Simulation summary

Ga$_{10}$Hf$_{11}$ in I4/mmm
functional: DFT (r2SCAN)
ΔE$_f$: -0.56 eV atom⁻¹

Sr2LaFe2O7 in I4/mmm
functional: DFT (r2SCAN)
remark: the magnetic order is undecided
highest magnetic moment on any atom: 3.40 Bohr magnetons

ZnCd$_2$Se$_2$S in Cmc2$_1$
functional: DFT (r2SCAN)
ΔE$_f$: -0.81 eV atom⁻¹

Ti$_2$Ni$_3$Li$_5$O$_{10}$ in P$\bar{1}$
functional: r2SCAN+U
mass density: 4.40 g/cm³
formation energy with respect to competing phases: 18 meV/atom

antiperovskite Ca3BiN in Pm-3m
functional: DFT (r2SCAN)
bulk modulus B: 59 GPa

α-AuSe
functional: optB86b-vdW
magnetic moment: 0.00 μB per atom

Mn2FeSbO6 in P21/c
functional: Boltzmann equation in r2SCAN+U
remark: without scattering by spins
κ$_{lat}$ anisotropy ratio (max/min) at 300 K from BTE calculations using r2SCAN with a Hubbard U correction: 1.10
κ$_{lat}$ along the lowest-conductivity axis (T = 300 K, BTE, r²SCAN+U): 3.07 W/m-K
r2SCAN+U BTE lattice thermal conductivity κ$_{lat}$ at 300 K, averaged over x, y and z: 3.26 W/m-K
orientationally averaged lattice contribution to the thermal conductivity for a crystallite size of 50 nm at 300 K (DFT+U, r2SCAN functional): 2.4 W/m-K

Ta$_3$Ti in Fm$\bar{3}$m
functional: DFT (r2SCAN)
bulk modulus B: 169 GPa